Compound  Space group  Case  Functional  Remark  Result
SnPdMgLi  P4222  -  WC  doubtful: it includes the strain energy of another functional's geometry  ΔE vs. F-43m order 73.82 meV atom⁻¹
Ti3Si5C8  P3m1  -1% biaxial strain in the (11-20) plane  MACE-MPA-0 (machine-learned potential)  -  atomic volume 11 A^3/atom
PbHgSeTe  R3m  -  PET-OMat-S (machine-learned potential)  -  atomic volume 38 A^3/atom
NiPdPt2Fe2  P4mm  -  PET-OMat-S (machine-learned potential)  -  atomic volume 13 A^3/atom
Zn2NiIr2Ti3Si  Amm2  -  GGA-PBEsol  -  density of states N(E) averaged over approximately EF ± 0.2 eV 0.571 states/eV per atom
YFeB  P4/nmm  at 4 GPa  GGA-PBEsol  -  total magnetic moment per atom 0.3 μB/atom
Ba2TiSnS6  P4mm  -  DFT-LDA  doubtful: it relaxed to a cell whose proportions differ from the given one's by over 8%  density of states N(E) averaged over approximately EF ± 0.2 eV 0.338 states/eV per atom
Sr3PtAl2InGe2  Amm2  -  PET-OMAD-S (machine-learned potential)  -  compression modulus 59 GPa
Rb2CaMgBi2  P-4m2  -  DFT-LDA  -  ΔEf -0.7 eV per atom
Sr2TeCl2  R-3m  on the lattice of Sr2TeBr2  r²SCAN+D3(BJ)  -  compression modulus 6 GPa
O  P41212  -  DD-RSH-CAM  -  calculated energy gap 10.6 eV
NpSi2  C2/c  -  GGA-PBEsol  doubtful: the result may have an error that comes from the set-up or the analysis  maximum atom-resolved spin moment 3.306 μ_B